DFT results

1. Ti2NbAl [Cmcm], (001) surface: r²SCAN surface energy 2.2 J/m2
2. intermetallic YAgPb [P$\bar{6}$2m]: r²SCAN formation energy -0.5 eV/atom
3. Mn$_3$Al$_2$Ge (manganese aluminum germanide) [Cmmm], (131) surface: RPBE adsorption energy of N by RPBE -0.35 eV
4. Zn3BeS4 [I-42m]: HSE calculated band gap 4.0 eV
5. HfSeS [P3m1]: HSE06+D3 calculated least direct gap 2.41 eV, calculated band gap with spin-orbit coupling 1.13 eV, density 7.13 g/cm³, energy above competing phases 2 meV/atom
6. intermetallic LiScNiSn [F$\bar{4}$3m]: r²SCAN bulk modulus 99 GPa
7. intermetallic ScMn$_2$Al$_5$ [I4/mmm]: r²SCAN net magnetic moment 0.0 μB/atom
8. ScWSi (scandium tungsten silicide) [P$\bar{6}$2m], (21$\bar{3}$1) surface: LDA surface energy 2.4 J/m2